Calculated properties

1. gaseous NHCl⁺, triplet, cation of: chlorohydridonitrogen: ωB97X-D3(BJ) (remark: a ground state's spin is unsure) q$_{Hirshfeld}$(N) 0.14 e, q$_{Hirshfeld}$(H) 0.28 e, q$_{Hirshfeld}$(Cl) 0.58 e, Hirshfeld N$_{α}$ − N$_{β}$ for the N atom 1.21, Hirshfeld N$_{α}$ − N$_{β}$ for the H atom 0.08, Hirshfeld N$_{α}$ − N$_{β}$ for the Cl atom 0.71
2. an isolated pair of neutral Na and Ar atoms, lowest electronic state found, positive if the Ar end is positive: scalar-relativistic r2SCAN dipole moment μ at an interatomic distance of 0.4 Å -0.43 D, dipole moment μ at an interatomic distance of 0.45 Å 0.83 D, dipole moment μ at an interatomic distance of 0.5 Å -0.30 D, dipole moment μ at an interatomic distance of 0.6 Å 0.55 D, dipole moment μ at an interatomic distance of 0.7 Å 1.10 D, dipole moment μ at an interatomic distance of 0.8 Å 1.76 D
3. substitutional Ru at the Sc site 4.9 Å below the Al/Sc-terminated Al$_{3}$Sc(111) surface: rev-vdW-DF2 (remark: this method missed its lab check on pure metals) substitutional formation energy E$_{form}$ (Ru supplied by solid ruthenium, Sc removed to solid scandium) 1.62 eV
4. Mo(110) surface, no adsorbates or surface termination groups, reaction NMe2* → MeN=CH2* + H* (ligand's decomposition on a metal; following HNMe2 → NMe2* + H), 1.12 nm² simulation cell: transition-state theory on rev-vdW-DF2//r2SCAN+rVV10 log10 of the rate constant in s⁻¹ at 100 °C 6.7, log10 of the rate constant in s⁻¹ at 200 °C 8.0, log10 of the rate constant in s⁻¹ at 300 °C 8.9, log10 of the rate constant in s⁻¹ at 400 °C 9.5
5. the gas-phase dissociative electron attachment e⁻ + InCpMe → InCp + CH3⁻: CCSD(T)//ωB97X-D3(BJ) (remark: not checked against measurements) thermochemical threshold at 0 K 0.09 eV
6. otherwise H-covered Si (001)-2×1 surface with +1.5% in-plane lattice strain, reaction Cl* + H* → HCl(g) (recombinative desorption) at neighbouring atoms of two dimers in one row (Si-Cl and Si-H), 2.44 nm² simulation cell: transition-state theory on RPBE//r2SCAN+rVV10 (remark: r2SCAN+rVV10 missed its lab check on barriers; a lower path may exist; the products lie above the transition state) log10 of the rate constant in s⁻¹ at 400 °C -6.0, log10 of the rate constant in s⁻¹ at 600 °C -1.4, log10 of the rate constant in s⁻¹ at 800 °C 1.5, log10 of the rate constant in s⁻¹ at 1000 °C 3.5
7. hydrogen interstitial in low-density a-InGaZnO$_{4}$ with a density of 5.24 g cm⁻³, model 4 (168 atoms/cell): DD-PBE0 (remark: a learned potential made the glass; not checked against measurements) (+1/-1) transition level below the conduction band minimum (most stable site for each charge state, hydride only for charge -1) -0.16 eV, E$_{c}$ − E(+1/-1), lowest-energy site for each charge state 0.21 eV
8. alpha-Al$_{2}$O$_{3}$, silicon–hydrogen defect pair (Si$_{Al}$–H$_{i}$), charge -1, spin 1/2, about C3 symmetry, nucleus: Al with 6 O at 1.84 to 1.98 Å, 3.2 Å from the atom with the most spin, mean of 3 alike: DD-PBE0 on HSE06 geometries (remark: the isotropic part lacks core polarization) isotropic ²⁷Al HFCC 7.03 MHz, b(²⁷Al) = (A$_{∥}$ − A$_{iso}$)/2 0.82 MHz
9. RuCp2 adsorbed on Ru(0001) precovered with 5.0 O per nm², periodic surface cell of 1.59 square nanometres: r2SCAN+rVV10//rev-vdW-DF2 (remark: the same calculation in rev-vdW-DF2 missed its lab check on clean surfaces) adsorption energy E$_{ads}$ (negative = bound) -1.31 eV, adsorption energy difference from the bare surface (positive if weaker) 0.15 eV
10. amorphous TiO$_{2}$ with 4.1 OH per 100 Å² of surface, reaction O-[C6H11]* + MoO2Cl2 → O-MoOCl2(O[C6H11])* at a full inhibitor layer of 3-hexyne (bound by hexyne + H* → C6H11*; 2.7 per nm²), 1.46 nm² supercell, gas pressure 10 Pa: transition-state theory on rev-vdW-DF2//r2SCAN+rVV10 (remark: not checked against measurements; an unconfirmed saddle; one patch of a glass that a learned potential made; with estimated vibrations) log10[k(400 °C)/s⁻¹] for the adsorbed precursor state reacting 5.5
11. gas-phase dissociative ionization e⁻ + PhEt → CH2Ph + CH3⁺ + 2 e⁻, parent molecule: ethylbenzene: r2SCAN-D4//ωB97X-D3(BJ) thermochemical threshold at 0 K 13.04 eV
12. dissociative attachment process e + SnCl$_{2}$I$_{2}$ → Cl + SnClI$_{2}$⁻ in the gas phase: CCSD(T)//ωB97X-D3(BJ) (remark: not checked against measurements) thermochemical threshold at 0 K -0.51 eV
13. gaseous PEt2⁺, singlet, cation of: diethylphosphorus: ωB97X-D3(BJ) energy of zero-point vibrations 3.595 eV
14. α-GaN, interstitial titanium, charge +2, spin 1, about C3v symmetry, nucleus: Ga with 4 N at 1.93 to 2.00 Å, 3.94 Å from the atom with the most spin, mean of 3 alike: r2SCAN on HSE06 geometries (remark: the isotropic part lacks core polarization; in a test radical the isotropic part was over 25% off the all-electron value) gallium-69 contact hyperfine constant -2.44 MHz, Ga-69 dipolar hyperfine constant A$_{dip}$ (A∥ = A$_{iso}$ + 2A_dip) -0.24 MHz
15. Pt_Si defect at a site 2.1 Å beneath the Ru/Si-terminated (110) surface of CsCl-structured RuSi: r2SCAN+rVV10 on rescaled rev-vdW-DF2 geometries (remark: the same calculation in rev-vdW-DF2 missed its lab check on pure metals) substitutional formation energy E$_{form}$ (Pt supplied by solid platinum, Si removed to solid silicon) 2.51 eV, E$_{seg}$ (vs. equivalent site 4.2 Å deep, negative when this site is preferred) -0.26 eV
16. monoclinic HfO2 [P21/c], vanadium (V, which isn't a vacancy) on Hf's site: DD-RSH-CAM (remark: this method missed its lab check on levels) ZPL (e⁻ capture at q = 0) 4.22 eV, relaxation energy E$_{rel}$ (electron capture, initial charge 0) 1.35 eV, average vibrational quantum for electron capture by a centre of charge 0 83 meV, lower-bound Huang-Rhys factor for capture of an electron by the defect with charge 0 16.2, classical barrier height E$_{b}$ for radiationless electron capture at defect charge 0 1.53 eV, emission peak energy for radiative electron capture in charge state 0 2.87 eV
17. Hf$_{0.5}$Zr$_{0.5}$O$_{2}$ with the monoclinic P21/c crystal structure, on a (001) polar-phase template at -2% epitaxial strain, in its own energetically favored orientation, one Hf$_{16}$Zr$_{16}$O$_{64}$ quasirandom configuration: r2SCAN+rVV10 (remark: not checked against measurements) direction-averaged clamped-strain static permittivity 17.6, static permittivity normal to the film at fixed strain, with its long axis along the film's normal and its twofold axis in the film's plane 15.1, mean high-frequency relative permittivity 4.77, lowest eigenvalue of the clamped static dielectric tensor 14.8, intermediate principal value of the clamped static dielectric tensor 18.5, largest principal static ε$_{r}$ at constant strain 19.6
18. gaseous AlCl2, name: aluminium dichloride: B2GP-PLYP-D3(BJ)//ωB97X-D3(BJ) (remark: not checked against measurements) vertical ionization potential 8.81 eV, vertical electron affinity EA_v 1.74 eV, adiabatic electron affinity E$_{ea}$ 2.25 eV, VDE (anion) 2.76 eV
19. polar orthorhombic (Pca2_1) HfO$_{2}$, Si on 6.25% of cation sites, dopants filling adjacent cation planes in turn, planes normal to the polar phase's c axis, no applied stress or strain, modeled with a Hf$_{30}$Si$_{2}$O$_{64}$ cell: r2SCAN+rVV10 (remark: not checked against measurements) lattice constant a 5.259 angstrom, b-axis lattice parameter 5.003 angstrom, lattice constant c 5.030 angstrom
20. Ge-I, boron–oxygen defect pair (B$_{Ge}$–O$_{i}$), at the measured lattice, charge -1, atom: Ge with 1 O at 1.79 Å and 3 Ge at 2.43 Å, 1.8 Å from the defect: r2SCAN meta-GGA net Bader charge on Ge in the ground state 0.56 e, Δq$_{Bader}$(Ge) relative to the pristine bulk 0.56 e
21. gas-phase reaction SiH2(NMe2)2 + NH3 → SiH2(NH2)(NMe2) + HNMe2: r2SCAN-D4//PBE0-D3(BJ) (remark: not checked against measurements) reaction enthalpy ΔH$_{r}$ at T = 298 K 4.9 kJ mol⁻¹
22. gas-phase reaction SiCl3N(CH3)2 → SiCl3N(CH2)(CH3) + H: ωB97M-V//PBE0-D3(BJ) (remark: not checked against measurements) reaction enthalpy Δ$_{r}$H at T = 298 K 390.2 kJ mol⁻¹
23. Cu [Fm-3m], cleavage through a sheet of Mg on Cu sites in the (111) plane, 4.52 Mg per nm² or 1 per 4 primitive cells of the plane, neutral cell, cut between atomic planes 2.06 Å apart: RPBE on rescaled r2SCAN geometries (remark: not checked against measurements) change in the work of rigid separation from the pure host value, per magnesium atom -0.17 eV, maximum traction under rigid separation (estimated at the r2SCAN peak-traction opening) 16.0 GPa, relative change in maximum cleavage stress with respect to the pristine crystal, estimated at the separation where the r²SCAN traction peaks -7.8 %
24. the aqueous cleavage of the Si-N bond of Si(NH2)2F-NHSiH3 (a cluster model of silicon nitride) by H3PO4, 2 further explicit waters, etchant at 1 mol/L, associative path: PBE0-D3(BJ)/SMD//B3LYP-D4 (remark: this method missed its lab check; the change with temperature is unreliable; probably overstates the barrier, as another protonated group would leave first; ωB97M-V's Si-N barriers are far below those from measured etch rates) log10(k$_{Eyring}$/s⁻¹) per bond at 80 °C with 1 mol/L etchant 9.5, log10(k$_{Eyring}$/s⁻¹) per bond at 160 °C with 1 mol/L etchant 9.7
25. gaseous Ru(iPrCp)2, name: bis(isopropylcyclopentadienyl)ruthenium: PBE0-D3(BJ)//ωB97X-D3(BJ) (remark: an electronic state is unsure) vertical ionization potential 6.94 eV
26. α-cristobalite SiO$_{2}$(101) surface with 4.9 single silanol groups per nm², surface O atom (bonded to H and Si, and to Hf of the adsorbate; level with the adsorbate-free surface's top heavy atom) beside the adsorbed product of the step O-Hf(NEt2)3* + NH3 → O-Hf(NH2)(NEt2)2* + HNEt2 (earlier: Hf(NEt2)4 binds at O-H and loses NEt2 as HNEt2), coverage 0.61 × 10¹⁴ cm⁻²: PBEsol ΔSCF on r2SCAN+rVV10 geometries (remark: its lab check passed, but had no case like this; the product may have lower forms) O 1s binding energy (referenced to the vacuum level of the adsorbate-free surface, calibrated to one measured line) 538.75 eV, ΔBE(O 1s) vs. the substrate peak 0.80 eV
27. gaseous CuCp(OH)⁻, singlet, rearranged, anion of: (cyclopentadienyl)(hydroxo)copper: ωB97X-D3(BJ) energy of zero-point vibrations 2.558 eV
28. amorphous Si3N4 with 4.3 NH2 and 4.3 NH per nm², Hf atom (in Br3Hf; bonded to 3 Br, and to 2 N of the surface) of reacted HfBr4 (split into Br3Hf (on N) and Br (on Si)), coverage 0.86 per nm²: PBEsol ΔSCF on r2SCAN+rVV10 geometries (remark: not checked against measurements; one small patch, and a learned potential made the glass; the surface is metastable, as it has a lower form; other products may be lower; less sure, as electrons probably drifted into a level that the hole pulls down; less sure for a transition metal in a compound) Hf 4f7/2 BE shift from Hf with 4 bonded Br neighbors in HfBr$_{4}$ vapor -2.89 eV
29. two-atom system of uncharged Ga and Os in free space, lowest-energy spin-unrestricted solution found: scalar-relativistic r2SCAN total spin squared ⟨S²⟩ at an interatomic distance of 0.35 Å 0.75, total spin squared ⟨S²⟩ at an interatomic distance of 0.4 Å 0.75, total spin squared ⟨S²⟩ at an interatomic distance of 0.45 Å 0.76, total spin squared ⟨S²⟩ at an interatomic distance of 0.5 Å 0.75, total spin squared ⟨S²⟩ at an interatomic distance of 0.6 Å 0.75, total spin squared ⟨S²⟩ at an interatomic distance of 0.7 Å 0.75
30. wurtzite-type Al$_{0.67}$Sc$_{0.33}$N substituted with zinc on 12.5% of the cation sites and compensating nitrogen vacancies on 4.17% of the nitrogen sites, no applied stress, one SQS realization with cell contents Al$_{26}$Sc$_{16}$Zn$_{6}$N$_{46}$, uniformly poled (one domain): DFT (PBEsol) (remark: not checked against measurements) stress-form piezoelectric constant (e33) 2.64 C/m2, stress-form piezoelectric constant (e31) -0.61 C/m2, stress-form piezoelectric constant (e15) -0.24 C/m2, e$_{31}$,eff of a substrate-clamped thin film -2.51 C/m2
31. gaseous IrO2H2⁻, triplet, anion of: dihydridodioxoiridium: ωB97X-D3(BJ) (remark: a ground state's spin is unsure) q$_{Hirshfeld}$(Ir) 0.09 e, Hirshfeld charge on each O atom -0.48 e, Hirshfeld charge on each H atom -0.07 e, Hirshfeld N$_{α}$ − N$_{β}$ for the Ir atom 0.90, Hirshfeld spin population per O atom 0.53, Hirshfeld spin population per H atom 0.02
32. gaseous Rh(PF3)3⁻, singlet, anion of: tris(trifluorophosphine)rhodium: ωB97X-D3(BJ) energy of zero-point vibrations 0.817 eV